| Crystal | Symmetry | Case | Method | Remark | Formation energy with Fermi level in mid gap [eV] |
|---|---|---|---|---|---|
| SmOF | R-3m | F vacancy, in the growth that favours it most | r2SCAN with HSE06 band edges | further charges may be stable | -1.14 |
| aktashite (Cu$_6$Hg$_3$As$_4$S$_{12}$) | - | point defect Ge$_{As}$, 3a (0, 0, 0.31), allowed μ$_i$ giving the lowest defect ΔH$_f$ | r2SCAN with HSE06 band edges | - | 0.47 |